At the r²SCAN+U+rVV10, by a search for non-collinear orders level, monoclinic Fe₂O₃ (C2/c, No. 15) shows a total magnetization from a noncollinear calculation of 0.00 μB per formula unit.

According to r²SCAN+U, by a search for non-collinear orders, monoclinic Fe₃CrO₆ (Cm, No. 8) has a total magnetization from a noncollinear calculation of 1.54 μB per formula unit.

According to r²SCAN, by a search for non-collinear orders, B2 MnZn (Pm-3m) has a total magnetization from a noncollinear calculation of 2.29 μB per formula unit.

According to r²SCAN, by a search for non-collinear orders, tetragonal Mn₄Ge (I4/m, No. 87) has a total magnetization from a noncollinear calculation of 0.00 μB per formula unit.

According to r²SCAN, by a search for non-collinear orders, triclinic Ni₂CoGaSe₄ (P1, No. 1) has a total magnetization from a noncollinear calculation of 0.00 μB per formula unit.

According to r²SCAN, by a search for non-collinear orders, trigonal TlFeSe₂ (P3m1, No. 156) has a total magnetization from a noncollinear calculation of 0.00 μB per formula unit.

At the r²SCAN, by a search for non-collinear orders level, rhombohedral TlMnScSe₃ (R3m, No. 160) shows a total magnetization from a noncollinear calculation of 0.00 μB per formula unit.

At the r²SCAN, by a search for non-collinear orders level, FeReN2 (P-6m2) shows a total magnetization from a noncollinear calculation of 3.18 μB per formula unit.

According to LDA, by a search for non-collinear orders, hexagonal Mn₃Ga has a total magnetization from a noncollinear calculation of 0.00 μB per formula unit.

According to r²SCAN, by a search for non-collinear orders, tetragonal Mn2B (I4/mcm) has a total magnetization from a noncollinear calculation of 0.00 μB per formula unit.

At the r²SCAN, by a search for non-collinear orders level, tetragonal Mn₃SiN₄ (I4̄2m, No. 121) shows a total magnetization from a noncollinear calculation of 3.00 μB per formula unit.

At the LDA, by a search for non-collinear orders level, Mn3AlC (Pm-3m) shows a total magnetization from a noncollinear calculation of 5.03 μB per formula unit.

At the r²SCAN, by a search for non-collinear orders level, tetragonal Mn₂FeGe (P4/mmm, No. 123) shows a total magnetization from a noncollinear calculation of 4.77 μB per formula unit.

According to r²SCAN, by a search for non-collinear orders, tetragonal Mn₆FeAlSi₂ (I4/m, No. 87) has a total magnetization from a noncollinear calculation of 4.17 μB per formula unit.

According to r²SCAN, by a search for non-collinear orders, tetragonal CdMn₃S₄ (I4̄2m, No. 121) has a total magnetization from a noncollinear calculation of 0.36 μB per formula unit.

According to r²SCAN, by a search for non-collinear orders, Ca3Mn4Si4 (I4/mmm) has a total magnetization from a noncollinear calculation of 0.00 μB per formula unit.